Hf9N12Sc [C2/m] by r2SCAN meta-GGA => shear modulus μ 161 GPa, modulus of elasticity in tension 391 GPa
AlN2Pb2Zr4 [R3m] by r2SCAN meta-GGA => shear modulus μ 31 GPa, modulus of elasticity in tension 79 GPa